First-principles data

1. B1 Cu1 S1 Se1 in Cc, monoclinic, (0 1 0) slab, 14.4 Å thick film: HSE E_vac − E_VBM 5.85 eV
2. WRhPt14 in P4/mmm, neutral Pt vacancy (site 1 of 5), 32-atom cell: HSE DOS within ~0.4 eV of E_F 0.916 states/eV per atom
3. Co1 Cr1 Mn2 in Fm-3m, cubic, Fe_Co defect, site fraction 1/8: r²SCAN (remark: doubtful) DOS within ~0.4 eV of E_F 0.324 states/eV per atom, spin polarisation of the electronic states near the Fermi level 81.02 %, net spin magnetic moment per cell 39 μB, largest single-site spin moment (m_max) 3.377 μB
4. Ca3 Pd2 in R-3, rhombohedral, Hf_Ca defect (14-fold site), site fraction 1/18: r²SCAN DOS within ~0.4 eV of E_F 0.429 states/eV per atom
5. Hf2 Mn1 Rh1 in P4/mmm, tetragonal, (1 1 0) slab, 11.2 Å thick film: optB88-vdW (remark: doubtful: it includes the strain energy of another functional's geometry) specific surface energy 2.41 J m⁻²
6. Hf2ZrNbS8 in Pm, sheet, 2 layers: HISS+SOC calculated band gap 0.00 eV
7. La4SbAs2Te in P2/m, neutral Sb vacancy, 32-atom cell, from the pure elements: GGA-PBEsol ΔE_f 3.15 eV
8. PbClI in P3m1, sheet, 3 layers: r2SCAN+rVV10 (remark: doubtful) E_vac − E_VBM 6.66 eV
9. 2H-SiC in P63mc, hexagonal: HSE a 3.071 Å, unit-cell parameter c 5.036 Å; vs experiment: a = 3.081, c = 5.039 Å (α, wurtzite)
10. MgAgCl3 in R-3, (11-20) surface, 9.7 Å film: r²SCAN average distance from each atom to its closest neighbor 2.459 Å, vertical distance between the film's topmost and bottommost nuclei 9.330 Å, minimum distance between any two atoms 2.349 Å
11. C1 Mg1 N2 in R-3m, rhombohedral, Ta_Mg defect, site fraction 1/16: AM05 net spin magnetic moment per cell 3 μB, largest single-site spin moment (m_max) 1.099 μB
12. InGa2AlAs4 in I-4, neutral Ga vacancy (site 1 of 2), 32-atom cell, from the pure elements: optB88-vdW (remark: doubtful: it includes the strain energy of another functional's geometry) ΔE_f 3.02 eV
13. Rh4 Sc1 Zn1 Zr2 in R-3m, rhombohedral, Hg_Zn defect, site fraction 1/4: GGA-PBEsol DOS within ~0.4 eV of E_F 0.577 states/eV per atom
14. Cd1 Hg1 S4 Zn2 in P-42m, tetragonal, neutral V_Hg defect, 32-site supercell: r²SCAN average outward movement of the atoms coordinating the defect site -0.132 Å, maximum host-atom displacement 0.212 Å
15. Hf3Pd2NiGaAl2, (010) film, about 12 Å thick ({10-10} on the underlying hexagonal axes), with Pt for the outermost Pd: HSE calculated band gap 0.00 eV
16. Bi1 In1 in Pmmn, orthorhombic, (0 1 0) slab, 8.5 Å thick film: vdW-DF-cx (remark: doubtful) E_vac − E_F 4.46 eV